## amorphous indium gallium zinc oxide (In:Ga:Zn = 5:1:6 in atomic ratio) with interstitial oxygen, at a site where it rests at charge 0 as a peroxide ion, with O bonded to Zn at 2.15 Å, In at 2.26 Å, Zn at 2.45 Å, and O bonded to Zn at 2.01 Å, In at 2.23 Å, Ga at 2.32 Å, Fermi level at the conduction band minimum, against ½O2
HSE06 results
remark: a learned potential made the glass; not checked against measurements, and a related check on crystals missed; one site in one model
E^f (q = 0): 0.77 eV
E^f (q = -2): -0.07 eV

## Cp adsorbed on Ni-terminated δ-Ni2Si(100) (axes b < a < c)
rev-vdW-DF2 results
remark: this method missed its lab check
ΔE_form (ref. CH₄(g) and H₂(g)): 4.49 eV